Compound & Space group & Case & Functional & Remark & Result \\
\hline
titanium(III) oxybromide & Pmmn & 2D form, layer count 2 & DFT (LDA) & doubtful & cleavage energy 0.14 J/m² \\
CdBiS$_2$Br(100) slab & C2/m & 19.9 Å thick & DFT-PBE & - & ionization potential 4.98 eV \\
Mg2ZnO3 & C2/m & (100) surface, 12.8 Å film & PBE+D3(BJ) & doubtful: it includes the strain energy of another functional's geometry & surface energy 1.31 J/m² \\
CoNiSi4 & R-3m & neutral Co interstitial, 24-atom cell, from the pure elements & TPSS & doubtful: it includes the strain energy of another functional's geometry & formation energy -0.14 eV \\